HfZr$_{2}$Si$_{3}$N$_{8}$ (space group P1, no. 1) by DFT (PBEsol) => low-frequency dielectric constant 20.5
WGeSi (space group I4mm, no. 107), (110) slab, 9.2 Å thick film by DFT (PBEsol) => average nearest-neighbor distance ⟨d$_{NN}$⟩ 2.547 angstrom, separation of the film's two opposite outermost atomic planes 7.271 angstrom, minimum interatomic distance 2.493 angstrom
Sn2S3Se (space group Cm) by PBE+D3(BJ) (remark: doubtful) => average electron effective mass 0.35 m_e
ScAlO$_{3}$ (space group R3c, no. 161), substitutional Cd on the Al site (Cd$_\text{Al}$), on 1 of 8 sublattice sites by DFT-LDA (remark: doubtful: it includes the strain energy of another functional's geometry) => substitution energy 8.20 eV
CsCl-type NiAl, substitutional Ga on the Al site (Ga$_\text{Al}$), on 1 of 16 sublattice sites by DFT (PBE) => density of states within about 0.4 eV of the Fermi energy 0.437 states/eV per atom
In$_{2}$Ga$_{2}$P$_{3}$As (space group Cmm2, no. 35) by MACE-MPA-0 (machine-learned potential) => Debye temperature Θ$_{D}$ from the average sound velocity 306.5 K
H$_{4}$MgCdO$_{4}$ (space group C2/m, no. 12) by SevenNet-0+D3(BJ) (machine-learned potential) => B$_{0}$ 54 GPa
NbMoSe$_{2}$Te$_{2}$ (space group P-6m2, no. 187) by PBE+D3(BJ) => cell parameter a 3.484 angstrom, cell parameter along the c axis 12.69 angstrom
ScZnInO4 (space group R3m), neutral Zn-on-In antisite, 28-atom cell, from the pure elements by r2SCAN meta-GGA (remark: doubtful: it includes the strain energy of another functional's geometry) => E$_{form}$ 2.90 eV
LuThAl6 (space group P-6m2), (11-20) surface, 12.6 Å film by r2SCAN+D3(BJ)-ATM => WF 3.83 eV
chalcopyrite AgInSe$_{2}$, (110) slab, 4.3 Å thick film by HSEsol => computed band-gap energy 2.78 eV [experiment: bulk AgInSe2 (chalcopyrite, I-42d): band gap 1.24 eV]
Ga$_{2}$AlAsSb$_{2}$ (space group Imm2, no. 44) by DFT (PBE) (remark: doubtful: it includes the strain energy of another functional's geometry) => formation energy from the elements -0.21 eV atom⁻¹
TaTi3Si4 (space group Pmmm), Zr substituting for Ti (site 2 of 3), 1 in 12 by PET-OMAD-S (machine-learned potential) => substitution energy 0.13 eV
WC-type TaC, (11-20) slab, 6.0 Å thick film by PET-MAD-S 1.6 (machine-learned potential) => γ$_{surf}$ 2.78 J m⁻² [experiment: TaC (phase not stated): mean surface energy 1.29 J/m² (1373 K)]
Hf$_{2}$Sn$_{2}$S$_{7}$Te (space group Cm, no. 8), neutral S vacancy (V$_\text{S}$) (site 3 of 5), vs. pure elements, 24 atoms/cell by PET-OMat-S (machine-learned potential) => E$_{form}$ 1.38 eV
ZnSiN$_{2}$ (space group R3m, no. 160), (11-20) slab, 9.2 Å thick film by PET-OMAD-S (machine-learned potential) => γ$_{surf}$ 1.15 J m⁻²
Y$_{3}$Au$_{4}$ (space group R-3, no. 148), neutral N interstitial defect (N$_\text{i}$), Au-rich case, periodic cell with 28 atoms by PET-MAD-S 1.6 (machine-learned potential) => E$_{form}$ -0.49 eV
HfTiO4 (space group Pc) by r2SCAN meta-GGA => cell parameter a 4.836 angstrom, unit cell dimension b 5.322 angstrom, cell parameter along the c axis 4.995 angstrom
ScInN$_{2}$ (space group P4/mmm, no. 123), (110) slab, 6.8 Å thick film by r2SCAN meta-GGA => CBM depth below vacuum 3.66 eV
In (space group P6$_{3}$/mmc, no. 194), substitutional Sn dopant (Sn$_\text{In}$) (site 2 of 2), 6.25% Sn doping by DFT (PBE) => density of states within about 0.4 eV of the Fermi energy 0.463 states/eV per atom
hcp Mg (space group P63/mmc), (0001) surface, 10.3 Å film by DFT (PBEsol) => computed band-gap energy 0.00 eV [experiment: bulk Mg (hex, P63/mmc): band gap 0 eV (a metal, no gap)]
KRb2Bi (space group F-43m) by r2SCAN+D3(BJ) (remark: doubtful: it includes the strain energy of another functional's geometry) => alloy formation enthalpy from the Fm-3m parent compounds Rb$_{3}$Bi and K$_{3}$Bi -9.352 meV/atom
Pd3Sb4 (space group C2/m) by SevenNet-0 (machine-learned potential) => volume per atom 22.0 Å³/atom
Pb$_{2}$NiWO$_{6}$ (space group Fm-3m, no. 225) by DFT (PBEsol) (remark: doubtful) => average electron effective mass 0.69 m_e